Simulation summary

1. amorphous In-Zn-O with In:Zn = 5:1, O atom (neighbours Zn at 1.95 Å (which has 4 O), In at 2.16 Å (5 O), In at 2.17 Å (6 O), In at 2.47 Å (5 O)), undefected host, quenched structure no. 5: r2SCAN ΔSCF (remark: not checked against measurements; a learned potential made the glass) EB(O 1s) − ⟨EB(O 1s, defect-free film)⟩ 0.31 eV
2. amorphous In-Ga-O with In:Ga = 1:1, Ga atom (bonded to 5 O; 3.76 Å from the defect) at an O vacancy holding one H (charge -1; as H on metal; the missing O was bonded to 3 In and 1 Ga; nearest metals Ga at 1.5 Å, In at 2.4 Å, In at 2.4 Å, In at 2.5 Å and Ga at 3.6 Å): r²SCAN (remark: such values missed their lab check; a learned potential made the glass; it may ionize in a larger cell; metals trap two of the electrons, and in HSE06 such forms are almost never as stable as charge +1) ⁷¹Ga quadrupole coupling constant (C_Q) -20.7 MHz, asymmetry parameter η of the electric field gradient tensor 0.46
3. α-cristobalite SiO₂(101) surface with 2.4 OSi(CH3)3 and 2.4 OH groups per nm², C atom (in a molecule with no bond to the surface; bonded to 3 H and C; C-C 1.54 Å; one of 5 alike) of intact adsorbed 2,2,6,6-tetramethyl-3,5-heptanedione (enol), adsorption density 0.61 nm⁻²: r2SCAN+rVV10 (remark: one of several forms of this termination) r(C-H) 1.09 Å, vertical offset Δz from the highest non-H atom of the pre-adsorption surface 2.0 Å
4. indium-doped HfO₂, antipolar orthorhombic phase (Pbca), 6.25% of cation sites doped, 1.56% of oxygen sites vacant as compensation, lattice-matched to the polar phase's (111) plane under -2% biaxial strain, own minimum-energy orientation, cation disorder from a single Hf₃₀In₂O₆₃ SQS: r2SCAN+rVV10 (remark: not checked against measurements) energy difference from the polar Pca2_1 film, E − E_film(Pca2_1) -14.6 meV per formula unit
5. amorphous indium gallium zinc oxide with an atomic ratio of In:Ga:Zn = 1:2:1, O atom (bonded to 3 Ga; 2.97 Å from the defect) at interstitial H (charge +1; as a hydroxyl; nearest metals Zn at 2.2 Å, Zn at 2.6 Å, Ga at 2.7 Å, Ga at 2.8 Å and In at 2.9 Å): r²SCAN (remark: not checked against measurements; a learned potential made the glass; without the cell's charged background, about 0.2 eV higher per unit of positive charge; with the core hole its sign may differ) initial-state contribution to the O 1s binding energy shift from the average over O atoms in the defect-free film 0.03 eV, change in the atom's initial-state O 1s binding energy on introducing the defect -0.06 eV
6. reaction Al(dmap)* → Al* + dmap* on Al/Cu-terminated θ-CuAl2(101), dmap: 1-dimethylamino-2-propoxide: harmonic transition-state theory on rev-vdW-DF2 (remark: this method missed its lab check on barriers; the saddle has no imaginary mode on a rigid slab) 200 °C forward rate constant, log10(k/s⁻¹) 2.2, 300 °C forward rate constant, log10(k/s⁻¹) 4.1, 400 °C forward rate constant, log10(k/s⁻¹) 5.5, log10 of the reverse rate constant in s⁻¹ at 300 °C, per site at unit coverages 7.3
7. Si-H scission by F⁻ (aq., SiH(SiH₃)₂-H cluster for Si), 1 M etchant, 6 more waters treated explicitly, associative channel: B3LYP-D4/C-PCM (remark: this method missed its lab check) free energy difference at 25 °C between the two points that fix the ωB97M-V barrier (upper minus lower) 118.8 kJ mol⁻¹
8. 2H-WSe₂ [P6₃/mmc], Re at the W position (Re(W)), spin magnetic moments of 0 and 1 μB in charge states +1 and 0, respectively: HSE06 (remark: the carrier changes its orbital on the way; from an extrapolated curve; such barriers missed their lab check, and real ones can be far lower) height of the crossing point above the initial-state minimum in the configuration coordinate diagram, electron capture at q = +1 0.04 eV
9. AlN(10-10), with one F on each top Al and one H on each top N, Cl atom (bonded to Al of the surface; accepting an H bond from N) of reacted BCl3 (split into BCl2F (with F from the slab, with no bond to the surface) and Cl (on Al)), adsorption density 1.08 nm⁻²: r2SCAN+rVV10 (remark: other products may be lower) adsorbate–surface Cl–Al bond length 2.12 Å, H···acceptor distance of the hydrogen bond accepted from N 2.56 Å, vertical offset Δz from the highest non-H atom of the pre-adsorption surface 0.5 Å
10. ZrO₂(-111) (monoclinic, clean surface), ordered monolayer of the carboxylic acid C7HF5O2 (R-COOH → RCOO* + H*, R = pentafluorophenyl, H* on a surface anion), surface density 2.25 molecules per nm², 1 in each cell: rev-vdW-DF2 (remark: this kind of calculation missed its lab check; such changes were mostly too negative) coating-induced vacuum level shift without band bending -0.38 eV
11. gas-phase reaction Ru(EtCp)(dmpd) + Si(NH2)4 → Ru(dmpd)(NH2) + Si(NH2)3(cyclo[C(CH2CH3)CHCHCHCH]), second reactant: a molecular model of an amino group; surface modeled: silicon nitride; dmpd: 2,4-dimethylpentadienyl: ωB97X-D3(BJ) (remark: another of the model's groups binds in the highest saddle, which may lie too low) relative entropy ΔS of the singlet TS in step 1 of 2 at 298 K and 1 bar (separated reactants as zero) -231.1 J/(mol K), ΔZPVE (TS minus isolated reactants, singlet PES, step 1 of 2) 15.3 kJ mol⁻¹
12. amorphous indium gallium zinc oxide with an atomic ratio of In:Ga:Zn = 5:1:6, Ga atom (neighbours O at 1.84, 2.01, 2.04 and 2.07 Å; H at 1.68 Å; nearest metal Zn at 2.80 Å; 1.68 Å from the defect) at an O vacancy holding two H (charge +2; as one H on metal and a hydroxyl; the missing O was bonded to 2 In and 1 Ga; nearest metals Ga at 1.8 Å, In at 2.3 Å, In at 2.4 Å, Zn at 3.4 Å and Zn at 3.7 Å): HSE06 on r2SCAN geometries (remark: such values missed their lab check; a learned potential made the glass) ⁷¹Ga quadrupole coupling constant (C_Q) -26.7 MHz, asymmetry parameter η of the electric field gradient tensor 0.64